Simulation summary

| formula | symmetry | functional | remark | net moment [μB/atom] |
|---|---|---|---|---|
| Mn4Se3S | R3m | GGA-PBE | - | 1.25 |
| MnTcBr6 | P312 | r2SCAN+U | - | 0.00 |
| cubic As$_{3}$Li$_{5}$Mg$_{4}$Si | P$\bar{4}$3m, No. 215 | r²SCAN | - | 0.00 |
| Ag2BaSnSe4 | I222 | r²SCAN | - | 0.00 |
| CsLiInCl5 | P4/nmm | r2SCAN+rVV10 | - | 0.00 |
| rhombohedral Br$_{3}$GeTl | R3m, No. 160 | r2SCAN+rVV10 | - | 0.00 |
| Pb4O(SO4)3 | I-4 | GGA-PBE | - | 0.00 |
| tetragonal BCo$_{2}$HfMn | P4/mbm, No. 127 | r²SCAN | - | 0.00 |
| tetragonal Br$_{2}$OSe | I$\bar{4}$, No. 82 | r2SCAN+D4 | - | 0.00 |
| orthorhombic Cu$_{2}$S | Cmcm, No. 63 | r2SCAN+rVV10 | - | 0.00 |
| tetragonal B$_{2}$Nb$_{2}$Ru | P4/mnc, No. 128 | r²SCAN | - | 0.00 |
| tetragonal Ag$_{4}$In$_{2}$Sm | I4/mmm, No. 139 | r²SCAN | 4f moments left out | 0.00 |
| tetragonal BCsNa$_{2}$P$_{2}$ | I4/mmm, No. 139 | r2SCAN+rVV10 | - | 0.00 |
| W2TeSeS2 | Pmn21 | r2SCAN+D4 | - | 0.00 |
| monoclinic Cl$_{4}$CrNa$_{2}$ | C2/c, No. 15 | r2SCAN+U+rVV10 | - | 0.00 |
| tetragonal Fe$_{2}$NaO$_{4}$ | I$\bar{4}$, No. 82 | r2SCAN+U | - | 0.14 |